- Y$_{2}$MnIr$_{3}$ in P6$_{3}$/mmc, (10$\bar{1}$3) surface: DFT (r2SCAN) surface energy per unit area 1.9 J m⁻²
- LiAuSe$_{2}$ in C2/m, (001) surface: r²SCAN+rVV10 surface energy per unit area 0.4 J m⁻²
- TbPtIn$_{5}$ in P4/mmm, (112) surface: DFT (r2SCAN) surface energy per unit area 0.7 J m⁻²
- rutile SnO2 in P42/mnm, (310) surface: DFT (r2SCAN) surface energy per unit area 1.6 J m⁻²
- BaMgO$_{2}$ in P3$_{1}$21, (01$\bar{1}$2) surface: DFT (r2SCAN) surface energy per unit area 1.1 J m⁻²
- LuNiGa in Pnma, (100) surface, spin polarization neglected: DFT (r2SCAN) surface energy per unit area 1.6 J m⁻²
- CaNi$_{2}$SiAs in I4mm, (102) surface, spin polarization neglected: DFT (r2SCAN) surface energy per unit area 1.1 J m⁻²
- Cr3Si-type Mo$_{3}$Sn, (210) surface: DFT (r2SCAN) surface energy per unit area 2.4 J m⁻²
- Sc$_{2}$Au in Pnma, (012) surface: DFT (r2SCAN) surface energy per unit area 1.6 J m⁻²
- monoclinic NiP2 in C2/c, (100) surface, no spin: DFT (r2SCAN) surface energy per unit area 0.9 J m⁻²
- Mg$_{2}$ZnO$_{3}$ in P$\bar{3}$m1, (10$\bar{1}$2) surface: DFT (r2SCAN) surface energy per unit area 1.0 J m⁻²
- ScHf$_{4}$TaGe$_{4}$ in P4/m, (121) surface: DFT (r2SCAN) surface energy per unit area 1.8 J m⁻²
- Al$_{4}$CO$_{4}$ in Cmc2$_{1}$, (021) surface: DFT (r2SCAN) (remark: may be polar) surface energy per unit area 1.9 J m⁻²
- ZrPt$_{8}$ in I4/mmm, (211) surface: DFT (r2SCAN) surface energy per unit area 2.1 J m⁻²
- TaCsTe3 in P6_3/mmc, (10-10) slab: r²SCAN+rVV10 surface energy per unit area 0.2 J m⁻²
- MgAl$_{4}$O$_{7}$ in C2/c, (100) surface: DFT (r2SCAN) surface energy per unit area 0.7 J m⁻²
- Bi$_{4}$O$_{7}$ in P$\bar{1}$, (101) surface: r²SCAN+rVV10 (remark: may be polar) surface energy per unit area 0.8 J m⁻²
- Cr$_{8}$O$_{21}$ in P$\bar{1}$, (001) surface: r²SCAN+U surface energy per unit area 0.3 J m⁻²
- Zr$_{3}$V$_{3}$C in Fd$\bar{3}$m, (111) surface: DFT (r2SCAN) surface energy per unit area 1.8 J m⁻²
- C5A3 (Ca$_{5}$Al$_{6}$O$_{14}$), (001) surface: DFT (r2SCAN) (remark: may be polar) surface energy per unit area 1.5 J m⁻²
- Y$_{2}$Co$_{7}$B$_{3}$ in P6/mmm, (10$\bar{1}$0) surface: DFT (r2SCAN) surface energy per unit area 2.4 J m⁻²
- Ba5Ta4O15 in P-3m1, (0001) surface: DFT (r2SCAN) surface energy per unit area 0.7 J m⁻²
- Zn2Sn2SbP3 in C2, (001) surface: r²SCAN+rVV10 surface energy per unit area 0.8 J m⁻²
- defect chalcopyrite CdGa$_{2}$S$_{4}$, (101) surface: r²SCAN+rVV10 (remark: may be polar) surface energy per unit area 0.7 J m⁻²